The (110) facet of alpha-tungsten monoboride (thickness t = 5.5 Å) was studied in r2SCAN, where its work function equals 4.71 eV.